First-principles data

Formula  Symmetry  System  Functional  Remark  Result
cubic Au (gold)  Fm-3m  glide on (111) with slip vector 1/6[11-2], on the plane adjacent to an intrinsic stacking fault (twinning path)  LDA on r2SCAN geometries  not checked against measurements  unstable stacking-fault energy with the perfect crystal as zero, atoms relaxed only normal to the slip plane 107 mJ/m²; GSFE at full slip relative to the perfect crystal, out-of-plane relaxation only 33.6 mJ/m²
gas-phase reaction [CdH2]2 → 2 CdH2  -  -  a collision-limit estimate on ωB97M-V//PBE0-D3(BJ)  not checked against measurements; the dimer is a loose pair  log10 of the upper-bound first-order rate constant (s⁻¹) in the high-pressure limit at 200 °C 11.7; log10 of the upper-bound first-order rate constant (s⁻¹) in the high-pressure limit at 300 °C 12.2; log10 of the upper-bound first-order rate constant (s⁻¹) in the high-pressure limit at 400 °C 12.5
Si(100)-(2×1):F with one F per dimer Si atom  -  recoil ejection of SiF from the surface, COM kick to SiF along the outward normal, E_recoil = 8.553 eV, 3 Si-Si bonds to slab, group's Si at depth 1.51 Å from topmost atom, A_cell = 1.18 nm², T = 0 K, one run  r2SCAN molecular dynamics  -  SiF center-of-mass kinetic energy along the surface normal at 8.97 fs 7.55 eV; SiF center-of-mass kinetic energy along the surface normal at 18.77 fs 5.41 eV; SiF center-of-mass kinetic energy along the surface normal at 30.52 fs 3.48 eV; SiF center-of-mass kinetic energy along the surface normal at 45.05 fs 2.64 eV; SiF center-of-mass kinetic energy along the surface normal at 60.59 fs 2.14 eV; SiF center-of-mass kinetic energy along the surface normal at 80 fs 1.59 eV
amorphous SiO2 with 4.1 OH per nm²  -  band of the antisymmetric C-H stretch of CH3 bonded to N (the 2nd highest in wavenumber of 3 such; one mode per cell) at the reacting site after the step O-H* + O-Hf(C5H5)(NMe2)2* → (O)2Hf(C5H5)(NMe2)* + HNMe2 (earlier: HfCp(NMe2)3 binds at O-H and loses NMe2 as HNMe2), 1.5 nm² cell  GGA-PBEsol  not checked against measurements; one small patch, and a learned potential made the glass; the product may have lower forms  IR intensity per cell with the field normal to the surface 1.2 km/mol
aqueous cleavage of the Si-O bond of SiH-O at a corner of the cage Si4O6, whose other corners bear H (a cluster model of hydrogen silsesquioxane) by HF  -  extra explicit waters: 3, etchant: 1 M, mechanism: associative  ωB97M-V/C-PCM//B3LYP-D4  this method missed its lab check  Gibbs free energy barrier at 25 °C (largest rise from the reactants or any preceding minimum) 42.9 kJ/mol; log10(k_Eyring/s⁻¹) per bond at 25 °C with 1 mol/L etchant 5.3
MgO(100) (clean surface)  -  F atom (bonded to 5 Mg of the surface) of reacted CF2 (split into CO (with O from the slab, on Mg) and 2 × F (on Mg)), coverage = 0.71/nm2  r2SCAN ΔSCF on r2SCAN+rVV10 geometries  not checked against measurements; other products may be lower  F 1s CLS vs. C-bonded F in gas-phase CF2 -5.24 eV; initial-state F 1s chemical shift referenced to C-bonded F in the free CF2 molecule -3.33 eV; screening term in ΔE_B(F 1s) relative to C-bound F in CF2(g) -1.91 eV
hydroxylated m-ZrO2(-111), bridging OH coverage 4.5 nm⁻²  -  H2 adsorbed on a full inhibitor layer of bis(dimethylamino)dimethylsilane (bound by SiMe2(NMe2)2 + H* → SiC4H12N* + C2H7N; 2.3 per nm²), 10 Pa gas pressure, 1.33 nm² cell  transition-state theory on r2SCAN+rVV10  this method missed its lab check on layers' densities and losses  log10 of the equilibrium fractional coverage by the intact molecule at 250 °C, ignoring reactions -8.9
polar orthorhombic (Pca21) HfO2 with Ni on 6.25% of the cation sites and compensating vacancies on 3.12% of the O sites  -  stress-free, one Hf30Ni2O62 SQS, homogeneous ferroelectric reversal along the tetragonal-mediated path  r²SCAN  not checked against measurements; the tetragonal structure is distorted  ΔE_sw (switching barrier) 60.4 meV per formula unit; energy of the switched state relative to the initial state, with the dopant sites unchanged 6.5 meV per formula unit; P_s = ΔP/2 along the c axis 44.5 μC/cm²
gaseous SiF3(OSiMe3)⁺  -  doublet, cation of: trifluoro(trimethylsiloxy)silane  ωB97X-D3(BJ)  -  shortest centre–ligand Si–F bond distance 1.561 angstrom; longest Si–F distance from the central atom to a ligand 1.575 angstrom; distance from central Si to ligand O 1.632 angstrom; smallest F-Si-F angle (at the central atom) 110 degrees; largest F-Si-F angle (at the central atom) 112 degrees; smallest F-Si-O angle (at the central atom) 106 degrees
wurtzite GaN  P63mc  Ni on Ga's site, charge 0, spin 3/2, about C3v symmetry, nucleus: Ga with 4 N at 1.95 Å, 5.18 Å from the atom with the most spin  r2SCAN on HSE06 geometries  -  C_Q(⁶⁹Ga) 1.70 MHz; net unpaired spin inside the atomic Voronoi polyhedron -0.001 electrons
the 180° domain wall on (11-20) in wurtzite AlN  -  the armchair inversion boundary, at +5% biaxial strain across the polar axis  r2SCAN+rVV10  -  mean bond distance around Al atoms in the domain interior 1.936 angstrom; Al mean bond length (domain wall) 1.934 angstrom; mean bond length about Al atoms at the energy maximum along the wall-migration path 1.947 angstrom
amorphous InGaZnO4  -  O atom (of a hydroxyl; neighbours Zn at 2.03 Å (which has 3 O), In at 2.26 Å (5 O), In at 2.27 Å (6 O); H at 0.987 Å; 0.99 Å from the defect) at an O vacancy holding two H (charge +2; as one H on metal and a hydroxyl; the missing O was bonded to 3 In and 1 Zn; nearest metals In at 1.8 Å, Zn at 2.0 Å, In at 2.4 Å, In at 2.6 Å and Ga at 3.5 Å)  LAK ΔSCF on r2SCAN geometries  a learned potential made the glass; includes a lasting rearrangement of the glass; without the cell's charged background, about 0.2 eV higher per unit of positive charge  O 1s core-level binding energy shift relative to the O average in the defect-free film 2.04 eV